O-site N with added H close to the a-HfO<sub>2</sub>/a-InGaZn<sub>4</sub>O<sub>7</sub> interface, within non-crystalline InGaZn<sub>4</sub>O<sub>7</sub>, 0.5 Å from interface no. 1 | DFT-r2SCAN (remark: one site in one model; the glass itself may hold the carrier; the passivant doesn't stay bonded at the defect; its depth differs with its charge; the same calculation in HSE06 missed its lab check) | E<sub>t</sub> − E<sub>v</sub> (+3/+2), a-InGaZn<sub>4</sub>O<sub>7</sub> 0.73 eV | E<sub>t</sub> − E<sub>v</sub> (+3/0), a-InGaZn<sub>4</sub>O<sub>7</sub> 0.71 eV | E<sub>t</sub> − E<sub>v</sub> (+2/0), a-InGaZn<sub>4</sub>O<sub>7</sub> 0.70 eV
V_O–S complex near the a-Al<sub>2</sub>O<sub>3</sub>/a-InGaZn<sub>4</sub>O<sub>7</sub> interface, within non-crystalline Al<sub>2</sub>O<sub>3</sub>, 0.2 Å from interface no. 1 | TASK (remark: one site in one model; a metastable level in HSE06; the glass itself may hold the carrier; the same calculation in HSE06 missed its lab check) | E<sub>t</sub> − E<sub>v</sub> (+2/+1), a-InGaZn<sub>4</sub>O<sub>7</sub> 0.97 eV